Cu2Ac2O5 (space group C2/m, monoclinic)
functional: MACE-MPA-0 (machine-learned potential)
average volume per atom: 15.6 Å^3/atom

SrPd2InSn, (100) film, about 9 Å thick (on the ordered crystal's own axes), with Pb for the outermost Sn
functional: r2SCAN
WF: 3.70 eV

IrRu(001) surface (space group Pmma, orthorhombic), 4.7 Å film
functional: HISS
WF: 5.48 eV

BaNa2SiSe4 (space group I-42m, tetragonal)
functional: PET-OMat-S+D3(BJ) (machine-learned potential)
E_f: -1.18 eV atom⁻¹

Ni4PdCo (space group Cm, monoclinic), point defect Li_Ni (site 1 of 4), 1 in 24
functional: PBEsol
D(E) averaged from about 0.4 eV below to about 0.4 eV above E_F: 1.281 states/eV per atom
spin polarization ratio near the Fermi energy: -67.67 %
total spin magnetic moment of the cell: 27.63 μB
highest spin moment of any atom: 1.847 μB

MnAg3F7 (space group Cm, monoclinic)
functional: PBEsol
Voigt–Reuss–Hill shear modulus: 10.17 GPa
Hill-averaged Young's modulus: 28.25 GPa
highest spin moment of any atom: 2.481 μB
VRH Poisson's ratio: 0.389
polycrystalline longitudinal elastic wave velocity v_l: 3.163 km/s
transverse elastic wave velocity in the polycrystal: 1.347 km/s

Ag5Pd2La4(001) surface (space group P2/m, monoclinic), 8.9 Å film
functional: HISS
D(E) averaged from about 0.2 eV below to about 0.2 eV above E_F: 0.622 states/eV per atom

Zn3AuNiRhZr3 (space group P3, trigonal), point defect Au_Zr⁰, 27-atom cell, from the pure elements
functional: WC
remark: doubtful: it includes the strain energy of another functional's geometry
energy of formation: 1.59 eV

RuCrNbTa, (110)-oriented film, about 11 Å thick, with Mn for the outermost Cr
functional: HSE06
computed band gap: 0.00 eV

MnCaBaTe3 (space group Cmcm, orthorhombic), point defect Sb_Te (6-fold site), 1 in 18
functional: HSE06
remark: not the ground state
computed widest DOS gap near the Fermi level E_F: 1.333 eV
total spin magnetic moment of the cell: 29 μB
highest spin moment of any atom: 4.432 μB

Y8BTe4Se3 (space group R-3m), I substituting for Te (site 1 of 2), 1 in 8
functional: r2SCAN
lattice parameter a: 8.315 Å
c-axis lattice parameter: 21.13 Å
avg. dopant–NN distance (6 neighbors): 3.441 Å
relative change in volume per atom: 0.707 %

Mn5VNb4(110) surface (space group P4/mmm, tetragonal), 8.5 Å film
functional: r²SCAN+rVV10
remark: doubtful
D(E) averaged from about 0.2 eV below to about 0.2 eV above E_F: 0.675 states/eV per atom
spin polarization ratio near the Fermi energy: -4.54 %
highest spin moment of any atom: 3.133 μB

YSc6InN8 (space group R3m), neutral N vacancy (site 6 of 8), 48-atom cell, from the pure elements
functional: MACE-MPA-0 (machine-learned potential)
energy of formation: 1.65 eV

Zn2RuHf3(110) surface (space group P4/mmm, tetragonal), 4.6 Å film
functional: r²SCAN+SOC
D(E) averaged from about 0.2 eV below to about 0.2 eV above E_F: 1.376 states/eV per atom

La2Pd4Ge3Si (space group P-4m2), neutral Pd vacancy (site 1 of 3), 30-atom cell
functional: HSE12s
D(E) averaged from about 0.4 eV below to about 0.4 eV above E_F: 0.445 states/eV per atom

CuNi6Fe5(010) surface (space group Cmmm, orthorhombic), 5.3 Å film
functional: PBEsol
D(E) averaged from about 0.2 eV below to about 0.2 eV above E_F: 1.053 states/eV per atom
spin polarization ratio near the Fermi energy: -64.84 %
highest spin moment of any atom: 3.023 μB

PtIn2 (space group Fm-3m)
functional: HSE12
D(E) averaged from about 0.2 eV below to about 0.2 eV above E_F: 0.313 states/eV per atom
mean carrier speed at the Fermi energy: 14.02 10⁵ m/s

Nb2FePtSn2 (space group I-42d)
functional: WC
average volume per atom: 18.6 Å^3/atom

Zn4CaSr3 (space group P4/mmm, tetragonal), point defect W_Ca, 1 in 4
functional: HSE06
D(E) averaged from about 0.4 eV below to about 0.4 eV above E_F: 0.609 states/eV per atom

Al2InNiIr2Ti3 (space group Amm2, orthorhombic)
functional: r²SCAN+rVV10
D(E) averaged from about 0.4 eV below to about 0.4 eV above E_F: 0.359 states/eV per atom

Cu2Ag7 (space group R-3, rhombohedral), point defect Cd_Cu, 1 in 8
functional: r²SCAN+SOC
remark: doubtful
D(E) averaged from about 0.4 eV below to about 0.4 eV above E_F: 0.235 states/eV per atom

In8P3AsSb4 (space group Pm, monoclinic), point defect As_Sb⁰ (site 1 of 4), 32-atom cell, from the pure elements
functional: PBEsol
energy of formation: -0.31 eV

BiMgBaH (space group P3m1, trigonal), point defect v_Bi⁰, 32-atom cell
functional: r²SCAN+rVV10
highest spin moment of any atom: 0.022 μB

beta-nickel diphosphate(110) surface, 9.9 Å film
functional: HSE06
remark: not the ground state
γ_surf: 0.43 J m⁻²

AlSiCN (space group P3m1, trigonal)
functional: PET-OMat-S (machine-learned potential)
average volume per atom: 10.6 Å^3/atom

Ni2Ru4LuY5 (space group I4/mmm, tetragonal)
functional: HISS
average volume per atom: 19.1 Å^3/atom

Zn3SSe2(100) surface (space group I-4m2, tetragonal), 5.9 Å film
functional: HISS+SOC
ionization potential (IP): 6.64 eV

MgY2Rh3 (space group P-3m1)
functional: PBEsol
B_0: 121 GPa

Cu3Sn (space group P63/mmc), (11-20) surface, 5.5 Å film
functional: r2SCAN
remark: doubtful
WF: 4.30 eV

AgCl (space group R3m), (11-20) surface, 4.2 Å film
functional: HISS
computed direct gap E_g,dir: 4.099 eV
expt.: bulk AgCl (phase not stated): smallest direct gap 5.46 eV (4.2 K, exciton peak plus binding energy, optical absorption)

Sn2Sc6O (space group P-3m1, trigonal), point defect H_i⁰, 27-atom cell, from the pure elements
functional: AM05
remark: doubtful: it includes the strain energy of another functional's geometry
energy of formation: -0.83 eV

SnAl2Ag9 (space group P4/mmm, tetragonal), point defect v_Ag⁰ (site 2 of 4), 24-atom cell, from the pure elements
functional: MACE-MPA-0 (machine-learned potential)
energy of formation: 0.70 eV